DFT results

We ran r2SCAN ΔSCF on r2SCAN+rVV10 geometries on a surface Ta atom (bonded to H and 10 Ta; level with the adsorbate-free surface's top heavy atom; one of 2 alike) beside reacted OH (split into O (on Ta) and H (on Ta)) on clean Ta(110) surface (coverage 0.81 × 10¹⁴ cm⁻²) (remark: other products may be lower) and found that its EB(Ta 4f7/2) (EF = 0, calibrated to one experimental line) is 22.01 eV, its ΔEB(Ta 4f7/2) relative to the substrate line is 0.45 eV, its initial-state part of BE(Ta 4f7/2) − BE(substrate Ta 4f7/2) is 0.56 eV and its final-state relaxation term in BE(Ta 4f7/2) − BE(substrate Ta 4f7/2) is -0.11 eV.
When a surface Ta atom (bonded to 5 N, and to I of the adsorbate; 0.6 Å below the adsorbate-free surface's top heavy atom; one of 2 alike) beside reacted HI (split into I (on Ta) and H (on Ta)) on distorted cubic TaN(100) without adsorbates (coverage 0.65 × 10¹⁴ cm⁻²) is calculated with PBEsol ΔSCF on r2SCAN+rVV10 geometries (remark: its lab check passed, but had no case like this; the thin slab distorts; the surface is metastable, as it has a lower form; the slab is probably too thin, so it may be 0.4 eV off; its calibration, in a metal, may not carry over; other products may be lower), the EB(Ta 4f7/2) (EF = 0, calibrated to one experimental line) is 23.65 eV.